Computed values

With HSE06, we obtain for Mg on Hf's site next to Ta on Hf's site in HfO2 (space group Pca21) (remark: the host may rearrange around Mg_Hf–Ta_Hf(+1)) a total magnetic moment in charge state +1 of 0 Bohr magnetons.

Calculations on the (010) surface of TiHf3O8 (space group P-1) (top layer 2 O, then 2 O and 2 Hf, from the bulk band edges) with HSE06 yield an ionization potential of 8.31 eV.

With r²SCAN, we obtain for the (110) surface of Nb2BN (space group Cmcm) (top layer Nb, then N, Nb and B) a mean tensile surface stress (τ11 + τ22)/2 of 1.1 N/m.

With r²SCAN+rVV10 with HSE06 band edges, we obtain for Li on the Cd site (Li_Cd) in Cd8Te7Se (space group F-43m) (site 16e, (x, y, z) = (0.62, 0.62, 0.62), μ limit with the lowest defect E_form) a defect formation enthalpy with the Fermi energy at midgap of 0.34 eV.